Computed values

2H-CuAlO2 (biaxial ε_∥ = -1%, (0001) plane) was studied in PBEsol, where its computed band gap equals 1.95 eV.

Within HSE03, ZrTiS4 (Cmmm) (remark: doubtful: the step to a band edge, which was taken from another method's bands, may not hold here) is found to have a computed band gap of 0.43 eV.

t-HfO2 (biaxial ε_∥ = +1.5%, (001) plane) was studied in HSE06@PBE, where its computed band gap equals 6.29 eV. Experiment gives unstrained HfO2 (phase not stated) a band gap of 6.07 eV.

InAlSb2 (R3m) (-3% uniaxial strain along [0001]) was studied in HSE06@PBE, where its computed band gap equals 0.82 eV.